Computed values

With derived from AMSET without the carriers' screening of phonons (r²SCAN's bands fitted to HSE06's, with spin-orbit coupling), and from the phonons' Boltzmann equation (r²SCAN+rVV10), we obtain for ordered Sn0.75Ge0.25Se in Pm, No. 6 (temperature: 300) an n-type zT_max at 900 K with κ_lat extrapolated from 300 K of 1.88.